Computed values

1. Na3LiH4 (Pm-3m): PW91 electron effective mass m* 0.64 mₑ
2. Mo4Se5S3 (Cm), sheet, 2 layers: r2SCAN+D3(BJ) electron effective mass m* 0.52 mₑ
3. MgSn5O6 (Cm): LDA electron effective mass m* 0.32 mₑ
4. Cd2F3H (Pn-3m): PBEsol electron effective mass m* 0.84 mₑ
5. HfO8Ti3 (Amm2): PBEsol (remark: doubtful) electron effective mass m* 1.52 mₑ
6. HfO8Si2Sn (Cm): PBE electron effective mass m* 0.49 mₑ
7. MoS8W3 (R3m), free-standing 2D crystal, 2-layer: r2SCAN+D3(BJ) electron effective mass m* 0.36 mₑ
8. Al3In3Se4Te2, free-standing 2D crystal: r²SCAN electron effective mass m* 0.27 mₑ
9. MoSe4W (C2/m), free-standing 2D crystal, 1L: PBE+D3(BJ) (remark: doubtful) electron effective mass m* 0.68 mₑ
10. CdS2Se2Zn3 (P3m1): PBE electron effective mass m* 0.11 mₑ
11. Mg2O6SiSn (Cc): PBEsol electron effective mass m* 0.38 mₑ
12. Cd12S9Se2Te (P31m): LAK electron effective mass m* 0.16 mₑ
13. HfZrO4 (P21): r²SCAN electron effective mass m* 1.55 mₑ
14. CaMgSe2 (P4/mmm): PBEsol electron effective mass m* 0.28 mₑ
15. Ge6S7SeSn2 (Cm): LDA electron effective mass m* 0.24 mₑ
16. BiSbSe2Te (R3m): r2SCAN+D3(BJ) electron effective mass m* 0.15 mₑ
17. YGa2AlN4 (Pm): PBE electron effective mass m* 0.22 mₑ
18. Al4AsO16P3 (I-4): PBE electron effective mass m* 0.85 mₑ
19. MoS2Se2W (Cm), free-standing 2D crystal, 1L: optB88-vdW electron effective mass m* 0.44 mₑ
20. W2Se3S (Cm), sheet, 2 layers: r2SCAN+D3(BJ) electron effective mass m* 0.43 mₑ
21. HfSSe (P3m1), free-standing 2D crystal, 3-layer: LDA electron effective mass m* 0.36 mₑ
22. SiC (Imm2): r²SCAN electron effective mass m* 0.31 mₑ [experimental value: SiC (α, wurtzite, P63mc): electron mass = 0.6 m_e]
23. ClHSr (P4/nmm): r²SCAN electron effective mass m* 0.56 mₑ
24. 3R-MoS2 (R3m): LDA (VWN) electron effective mass m* 0.59 mₑ [experimental value: MoS2 (P63/mmc): electron mass = 0.85 m_e (approximate, electron-doped surface layer, density of order 1e13 cm-2, ARPES)]
25. AlAsO4 (P3121): PBE electron effective mass m* 0.53 mₑ
26. Mg2PCl (P-6m2): PBE+D3(BJ) electron effective mass m* 0.30 mₑ
27. Hf3Se8Zr, free-standing 2D crystal: rev-vdW-DF2 (remark: doubtful) electron effective mass m* 0.34 mₑ
28. HfS4Zr (Imma): PBE electron effective mass m* 0.31 mₑ
29. SnGeSSe (Pmc21): PBEsol electron effective mass m* 0.18 mₑ
30. Ga4MgO8Zn (F-43m): PBE+D3 electron effective mass m* 0.26 mₑ
31. GeN8Si4Zr (F-43m): PBEsol electron effective mass m* 0.30 mₑ
32. AgAlCl4 (C2/m): PBE+D3(BJ) electron effective mass m* 0.40 mₑ